Computed values

uncovered Rh(111) surface, reaction SiMe3* → SiMe2* + Me* (further dissociation; following SiMe3(NMe2) → SiMe3* + NMe2*; the grafted Si is bonded to one Rh of the surface), surface cell area 0.99 nm² | r2SCAN+rVV10 (remark: not checked against measurements; r2SCAN+rVV10's magnetism here may be an artefact) | ΔE_rxn -0.16 eV | E_rxn to the product, at the best site located -0.23 eV
Ge(111), with one H on each top Ge atom, etch step (*Ge)3GeI + I2(g) → (*Ge)2GeI2 + *GeI (I2 breaking the Ge-Ge back bond), 1.25 nm² cell | HSE06-D3(BJ)//r2SCAN+rVV10 (remark: not checked against measurements; a ligand bridges two atoms, which the equation doesn't show; other bonds change too) | reaction energy from the separated reactants to the product 1.20 eV